Within RPBE, interstitial carbon at the (131) twin boundary in C54 TiSi₂ (one solute atom per 0.73 nm², with a the shortest axis and c the longest) (remark: not checked against measurements) is found to have a Rice-Wang embrittlement energy per solute atom, signed negative for embrittlers and positive for cohesion enhancers, solute not redistributed after cleavage of -0.03 eV.
Within DFT (r2SCAN), an O atom (bonded to 1 In, 1 Ga and 1 Zn; 3.36 Å from the defect) at interstitial H (charge -1; as a hydroxyl; nearest metals Zn at 2.6 Å, In at 2.8 Å, Ga at 2.9 Å, Ga at 2.9 Å and In at 3.1 Å) in amorphous InGaZnO₄ with a low mass density of 5.53 g cm⁻³ (remark: not checked against measurements; a learned potential made the glass; it may ionize in a larger cell; metals trap two of the electrons, and in HSE06 such forms are almost never as stable as charge +1; without the cell's charged background, about 0.2 eV higher per unit of positive charge; with the core hole its sign may differ) is found to have an initial-state contribution to the O 1s binding energy shift from the average over O atoms in the defect-free film of -0.07 eV and an initial-state chemical shift of the O 1s XPS binding energy from the same atom's defect-free value of 0.01 eV.
polar orthorhombic (Pca21) Hf₀.₅Zr₀.₅O₂ with Ta on 6.25% of the cation sites and N on 3.12% of the anion sites (stress-free, one quasi-random Hf15Zr15Ta2O62N2 cell, single domain, axis 1 the long one and 3 along the polarization as counted from fluorite) was studied in DFT-LDA (remark: not checked against measurements), where its elastic tensor component C11 equals 419 GPa, its elastic tensor component C22 equals 413 GPa, its elastic tensor component C33 equals 400 GPa, its elastic tensor component C23 equals 141 GPa, its elastic tensor component C13 equals 133 GPa and its elastic tensor component C12 equals 169 GPa.
Within r2SCAN+rVV10, the removal of one surface atom as Ir(g) on bare Ir(111) following bromine adsorption, 5.2 × 10¹⁴ cm⁻² Br added (0.76 nm² cell) (remark: not checked against measurements; an upper bound) is found to have a minimum removal energy over the sites sampled, any ligands coming from the surface of 8.29 eV.